{"compound": "Ga3AlP4", "space_group": "P-43m", "system": "B on Al's site, an ordered alloy", "method": "r2SCAN with HSE06 band edges", "only stable charge state q [e]": 0.00}
{"compound": "monoclinic HfO2", "space_group": "P21/c", "system": "Si on Hf's site next to a vacancy of O, on the O site with 3 Hf neighbours at a mean 2.08 Å, net spin 0 μB at charge 0 and 1 μB at charge -1", "method": "DD-r2SCAN", "remark": "one vibration describes it poorly; the host also self-traps holes; such values missed their lab check", "emission bandwidth at 0 K for hole capture by a center of charge -1 [eV]": 0.39}
{"compound": "Gd-doped polar orthorhombic HfO₂ (Pca2₁) with Gd on 6.25% of cation sites and charge-compensating vacancies on 1.56% of O sites", "system": "film orientation (001), biaxial strain 0%, one Hf₃₀Gd₂O₆₃ SQS, switching path: uniform, polar ↔ spacer layer swap", "method": "r2SCAN+rVV10", "average anion displacement during polarization switching, measured against the cations [angstrom]": 0.542, "effective charge per anion over the polarization reversal path [e]": -1.95}
{"compound": "reaction Si2H6* → 2 SiH3* on Ni/Si-terminated NiSi(111) precovered with 1.3 iPr-amd per nm²", "system": "1.54 nm² cell, iPr-amd: N,N'-diisopropylacetamidinate", "method": "harmonic transition-state theory on rev-vdW-DF2", "remark": "this method missed its lab check on clean surfaces' barriers", "log10 of the reverse rate coefficient in s⁻¹ per surface site at 300 °C, for unit coverages of the reacting species": -2.6}
{"compound": "InN(0001) surface with spectator H adatoms away from the reaction site", "system": "reaction C2H5* → H* + C2H4(g) (β-hydride elimination; the group's β H atom goes to the In atom that bore the alkyl) at two neighbouring top atoms (In-C2H5 and In-H), H-covered to 0.75 monolayer, 1.30 nm² periodic surface cell", "method": "HSE06-D3(BJ)//r2SCAN+rVV10", "remark": "not checked against measurements", "reaction energy to the separated products [eV]": 1.65, "energy of reaction to the adsorbed products (desorption not included) [eV]": 0.72, "product desorption energy [eV]": 0.93}
{"compound": "4H-SiC", "space_group": "P63mc", "system": "Ga on Si's site next to interstitial O, 4H polytype, charge 0, Cs symmetry, local vibrational mode: the highest of 2, mainly a stretch of C-O", "method": "r2SCAN", "Δω_harm (¹⁶O → ¹⁸O at the defect O) [cm^-1]": -31.8, "isotopic shift Δω in the harmonic approximation (¹³C relative to ¹²C at a site 1.36 Å from the O of the defect) [cm^-1]": -26.1}
{"compound": "freestanding Hf₀.₅Zr₀.₅O₂ membrane with (011) faces and 8 cation layers, derived from the polar oIII polymorph (Pca2_1)", "system": "polar c axis, alternating Hf and Zr planes, 1×2 supercell, 3 OH⁻ adsorbed on the positive surface and 3 H⁺ on the negative surface per 75 Å² cell", "method": "r2SCAN+rVV10", "remark": "not checked against measurements; it may have no barrier to the lower form; sensitive to the arrangement of H; only metastable", "E_vac(P+ face) − E_vac(P− face) [eV]": -0.19}
{"compound": "Co diffusion along the coherent interface of Cu(111) with two sheets of h-BN", "system": "1:1 heterointerface supercell, azimuthal angle 0°, misfit strain of 0.7% and 0.7% accommodated in BN", "method": "rev-vdW-DF2", "remark": "the same calculation in r2SCAN missed its lab check; an idealized interface", "ΔE_sub of Co relative to the most stable Co state there [eV]": 0.00, "energy of the Co_Cu–V_Cu pair relative to the most stable Co state there [eV]": 0.84, "interstitial or interstitialcy Co defect energy, with the most stable Co state there as zero [eV]": 1.10}